DFT results

crystal, method, remark, density [g/cm³], Young's modulus [GPa], mean coordination of the cations, mean bond length [Å], formation energy [eV/atom]
amorphous 53.8In₂O₃–46.2GeO₂ (mol%), r²SCAN+rVV10, a learned potential made the glass, 6.250, 106, 5.44, 2.075, -1.78